Compound; Space group; Theory; Result
Rb2KCl3; P-3m1; HSE06; calculated band gap 6.25 eV
Ru2Si; No. 225; r2SCAN; V/N 14.6 A^3/atom